DFT results

an unsupported (101) nanosheet comprising 6 cationic layers of t-Hf₀.₅Zr₀.₅O₂ (P42/nmc) (Miller indices for a 3.6 × 3.6 × 5.2 Å cell, alternating Hf and Zr planes, unpassivated, 1 Mg_Hf + 1 V_O per 45 Å² cell, dopants in the subsurface cation layer) was studied in r2SCAN+rVV10 (remark: this method missed its lab check; the doped film is only metastable; includes the doped film's leaving its phase with the dopants in the middle), where its E_seg relative to the middle of the film (negative means favorable) equals -0.183 eV per Mg.